Calculated properties

* orthorhombic BeHgZnTe₃ in Imm2: r2SCAN hole mass (harmonic mean over directions) 0.208 m_e
* monoclinic BeCd₃Te₄ in Cm: r2SCAN static dielectric constant 10.6
* Ag5Al in P4/mmm, at 3 GPa: PET-MAD-S 1.6 (machine-learned potential) volume 16.4 Å³/atom
* hexagonal Ta₂Ti₂VN₅ in P-6m2: LDA (remark: doubtful: it includes the strain energy of another functional's geometry) formation energy -1.62 eV/atom
* Ba3OS2 in P-3m1: MACE-MPA-0 (machine-learned potential) lowest optical phonon at the zone centre (negative if imaginary) 45.41 cm⁻¹
* Sc2PN in P4/mmm: r2SCAN lowest optical phonon at the zone centre (negative if imaginary) -196.1 cm⁻¹
* Mo6SnGe in Pm-3: PBEsol volume 15.6 Å³/atom
* WRu2Ni in P4/mmm, -1% uniaxial strain along [001]: HSE06 lowest optical phonon at the zone centre (negative if imaginary) 107.0 cm⁻¹